DFT results

Within r2SCAN-D4//ωB97X-D3(BJ), the gas-phase dissociative ionization e⁻ + Hf(MeCp) → Hf⁺ + MeCp + 2 e⁻ (remark: not checked against measurements; an atom's spin-orbit lowering may be too small) is found to have a reaction threshold energy from thermochemistry at 0 K of 10.74 eV. Within HSE06, an O vacancy holding one H (charge 0; as H on metal; the missing O was bonded to 3 Ga; nearest metals Ga at 1.9 Å, Ga at 2.0 Å, Ga at 3.0 Å, Ga at 3.0 Å and Ga at 3.0 Å) in amorphous-phase Ga2O3 (remark: not checked against measurements; a learned potential made the glass) is found to have an energy above the average of the two neighbouring charge states (positive values indicate a form that is never stable) of 0.89 eV. the gas-phase DEA reaction SrI2 + e⁻ → SrI + I⁻ was studied in CCSD(T)//ωB97X-D3(BJ) (remark: not checked against measurements), where its reaction threshold energy from thermochemistry at 0 K equals 0.67 eV. Within harmonic transition-state theory on r2SCAN+rVV10//rev-vdW-DF2, the reaction SiClF* → SiF* + Cl* on Si-terminated TaSi2(10-12) (remark: the same calculation in rev-vdW-DF2 missed its lab check on barriers; the saddle is mainly another motion than the bond's breaking) is found to have a log10 of the forward rate constant in s⁻¹ at 200 °C of 9.1, a log10 of the forward rate constant in s⁻¹ at 300 °C of 9.6, a log10 of the forward rate constant in s⁻¹ at 400 °C of 9.9 and a log10 of the reverse rate constant in s⁻¹ at 300 °C, per site at unit coverages of 4.1. Within r2SCAN, Mg/Zr co-substituted wurtzite-type AlN with cation fractions x_Mg = 12.5% and x_Zr = 12.5% and the dopants fully segregated to every second cation plane normal to [0001] (stress-free, Al36Mg6Zr6N48 cell, single domain) (remark: the same calculation in r2SCAN+rVV10 missed its lab check) is found to have a piezoelectric charge coefficient (d33) of 8.7 pm/V, a piezoelectric charge coefficient (d31) of -3.5 pm/V, a piezoelectric charge coefficient (d15) of -3.8 pm/V and a d33,f (clamped film, along c) of 5.98 pm/V. the 8-formula-unit anatase TiO2 cell containing 1 substitutional Lu_Ti and 1 interstitial H_i (lowest arrangement found, stress-free, space group Cm) was studied in r2SCAN+rVV10 (remark: not checked against measurements), where its shortest cell length equals 3.783 Å, its second-longest unit-cell edge equals 3.812 Å, its longest unit-cell edge equals 9.890 Å, its volume per f.u. equals 35.65 Å³ and its largest deviation of an atom from its ideal position equals 0.67 Å. Within r2SCAN+rVV10, Si-doped polar orthorhombic (Pca2_1) HfO2 with Si on 6.25% of cation sites, the dopants filling adjacent cation planes normal to the polar phase's c axis in turn (stress-free, Hf30Si2O64 cell, single domain, axis 1 the long one and 3 along the polarization as counted from fluorite) is found to have a frozen-ion piezoelectric stress coefficient e33 of 0.56 C/m2, an e33 (internal-strain contribution) of -1.92 C/m2 and an elastic constant C33 without internal-strain relaxation of 471 GPa. Within r2SCAN, a pair made of a C-on-O substitution and a B-on-Si substitution in alpha-quartz silicon(IV) oxide [P3221] (charge +1, C1 symmetry, atom: the defect's C, with 1 O, 1 B and 1 Si as neighbours) is found to have a largest eigenvalue of the on-site force-constant matrix (all other atoms held fixed) of 58.9 eV/Å², a self-force constant along the middle principal axis with the rest of the lattice frozen of 31.8 eV/Å² and a minimum principal value of the onsite force-constant tensor Φ_ii (all other atoms clamped) of 15.2 eV/Å². An O atom (bonded to 2 Ga and 2 Zn; 3.09 Å from the defect) at an O vacancy holding one H (charge -1; as H on metal; the missing O was bonded to 1 In and 2 Zn; nearest metals Zn at 1.6 Å, Zn at 1.9 Å, In at 2.0 Å, Zn at 3.0 Å and Zn at 3.1 Å) in amorphous indium gallium zinc oxide with an atomic ratio of In:Ga:Zn = 1:1:2 was studied in r2SCAN (remark: not checked against measurements; a learned potential made the glass; it may ionize in a larger cell; metals trap two of the electrons, and in HSE06 such forms are almost never as stable as charge +1; without the cell's charged background, about 0.2 eV higher per unit of positive charge; with the core hole its sign may differ), where its initial-state ΔBE(O 1s) vs. the O mean in the defect-free film equals 0.30 eV and its O 1s BE shift (initial state only, same atom, defective minus pristine) equals 0.00 eV. Within transition-state theory on rev-vdW-DF2//r2SCAN+rVV10, the reaction Mo(PhEt)2 → C16H19Mo* + H* (by C-H scission; Mo(PhEt)2 = bis(ethylbenzene)molybdenum) at a full inhibitor layer of pyridine (bound by pyridine → C5H4N* + ½ H2; 4.7 per nm²) on W (110), bare (1.48 nm² cell, gas at 10 Pa) (remark: not checked against measurements; a structure isn't fully relaxed; the inhibitors move aside, over an unknown barrier; with estimated vibrations) is found to have a log10 of the reactive sticking probability at 250 °C of -18.5. Within r2SCAN, substitutional F at the O site in amorphous Al2O3 between two W(110) electrodes (1.9 Å from the electrode's outer plane at interface 1, at a site bonded to 1 Al + 3 W, 8.8×10¹³ per cm²) (remark: one site in one model; not checked against measurements) is found to have a ΔE_f at the gate-electrode Fermi level, F2 and O2 molecules as references of 0.03 eV. AlEt3 adsorbed on bare TiN(100) (coverage 0.86 per nm², intact) was studied in r2SCAN+rVV10, where its d_min(C_ads-Ti_surf) equals 2.59 Å, its d_min(Al_ads-N_surf) equals 1.94 Å and its largest change in Al-C bond length on adsorption equals 0.099 Å.